## β-moly disilicide (space group P6222, No. 180)
GLLB-SC results
calculated VBM–CBM gap: 0.3 eV

## V3Si4Ge2 (space group C2)
SCAN+rVV10 results
calculated VBM–CBM gap: 0.0 eV

## Ag2Ir5 (space group I4/mmm, No. 139)
HSE06 results
calculated VBM–CBM gap: 0.0 eV

## platinum disulphide (PtS2) (space group Pnnm, No. 58)
HSE06 results
calculated VBM–CBM gap: 0.0 eV
measured: PtS2 (P-3m1): band gap = 0.95 eV (layer-type structure)